Computed values

Q: What does r²SCAN+rVV10 give for BeS(110) [F-43m]/SnO2(110) [P4_2/mnm]?
A: The W_sep is 0.627 J/m², the shortest nearest-neighbour distance across the interface is 1.62 angstrom and the potential step due to the interface dipole is 0.321 eV.

Task: estimate the r²SCAN+rVV10 result for Fm-3m CdO(100) on P4mm BaTiO3(110).
Answer: W_sep 1.13 J/m², shortest nearest-neighbour distance across the interface 1.84 angstrom and potential step due to the interface dipole -1.08 eV

Task: estimate the r²SCAN+rVV10 result for MgTi2O5(001) [Cmcm]/SnO2(101) [P4_2/mnm].
Answer: W_sep 1.76 J/m², shortest nearest-neighbour distance across the interface 1.96 angstrom and potential step due to the interface dipole -0.887 eV

Task: estimate the r²SCAN+rVV10 result for Li2O(111) [Fm-3m]/WSe2(0001) [P6_3/mmc].
Answer: W_sep 0.361 J/m², shortest nearest-neighbour distance across the interface 3.12 angstrom and potential step due to the interface dipole -0.617 eV

Task: estimate the r²SCAN+rVV10 result for Ti-terminated CaTiO3(010) covered by Au(111) (remark: this method failed a lab check: a work of adhesion's change between two substrates).
Answer: W_sep 0.860 J/m², work of adhesion (lesser of the work of separation and twice the metal surface energy) 0.863 J/m² and contact angle 107 °

Q: What does r²SCAN+rVV10 give for Ga2O3(0001) [R-3c]/MgTiO3(0001) [R-3]?
A: The W_sep is 2.62 J/m², the shortest nearest-neighbour distance across the interface is 2.09 angstrom and the potential step due to the interface dipole is 2.01 eV.

Q: What does r²SCAN+rVV10 give for V3B4(001) [Immm]/TiSi(210) [Pnma]?
A: The W_sep is 3.85 J/m², the shortest nearest-neighbour distance across the interface is 2.17 angstrom and the ΔΦ (V3B4 relative to TiSi) is -0.673 eV.

Q: What does r²SCAN+rVV10 give for Ti2AlC(0001) [P6_3/mmc]/GaN(10-10) [P6_3mc] (remark: this method failed a lab check: work of separation)?
A: The W_sep is 4.02 J/m².

Q: What does r²SCAN+rVV10 give for PtCoO2(01-12) [R-3m]/CdSiAs2(101) [I-42d] (remark: this method failed a lab check: work of separation)?
A: The W_sep is 1.20 J/m².

Q: What does r²SCAN+rVV10 give for Pm-3m CsBr(110) on Fm-3m MgSe(100), fit 2?
A: The W_sep is 0.294 J/m², the shortest nearest-neighbour distance across the interface is 2.71 angstrom and the potential step due to the interface dipole is -1.03 eV.

Task: estimate the r²SCAN+rVV10 result for Ac(111) [Fm-3m]/AlF3(01-12) [R-3c], lattice match 3 (remark: this method failed a lab check: work of separation).
Answer: W_sep 1.17 J/m²

Task: estimate the r²SCAN+rVV10 result for KTbS2(10-14) [R-3m]/BaTiF6(01-12) [R-3m].
Answer: W_sep 0.657 J/m², shortest nearest-neighbour distance across the interface 2.19 angstrom and potential step due to the interface dipole 0.0307 eV

Task: estimate the r²SCAN+rVV10 result for AlSb(110) [F-43m]/GeO2(110) [P4_2/mnm].
Answer: W_sep 1.50 J/m², shortest nearest-neighbour distance across the interface 1.83 angstrom and potential step due to the interface dipole -0.987 eV

Task: estimate the r²SCAN+rVV10 result for AlSb(111)A [F-43m]/InP(111)B [F-43m], lattice match 4.
Answer: W_sep 2.26 J/m², shortest nearest-neighbour distance across the interface 2.37 angstrom and potential step due to the interface dipole -0.564 eV

Task: estimate the r²SCAN+rVV10 result for CuGaS2(110) [I-42d]/Ca2Ge(011) [Pnma].
Answer: W_sep 1.37 J/m², shortest nearest-neighbour distance across the interface 2.39 angstrom and potential step due to the interface dipole 1.86 eV

Task: estimate the r²SCAN+rVV10 result for Rh(100) [Fm-3m]/Pd4S(100) [P-42_1c].
Answer: W_sep 4.06 J/m², shortest nearest-neighbour distance across the interface 2.61 angstrom and ΔΦ (Rh relative to Pd4S) 0.302 eV